According to MACE-MPA-0 (machine-learned potential), LaFePtGe2 in I-4m2 (+3% biaxial strain parallel to (001)) has a strain energy of 11.16 meV per atom and an avg. in-plane stress (+ = tension) of 3.073 GPa.
According to PET-MAD-S 1.6 (machine-learned potential), Mo2C in Pbcn (under uniaxial strain of +3% in the [100] direction) has a strain energy of 7.086 meV per atom and an axial stress under uniaxial loading (tensile positive) of 6.088 GPa.
At the PBE+D3(BJ) level, SnSSe in Cm (-1.6% biaxial strain in the (001) plane) shows a strain energy of 5.243 meV per atom and an avg. in-plane stress (+ = tension) of -2.209 GPa.
According to rigid-ion Morse (force field), Sc2O3 in R3m (-1.2% uniaxial strain along [11-20]) has a strain energy of 0.571 meV per atom and an axial stress under uniaxial loading (tensile positive) of -1.191 GPa.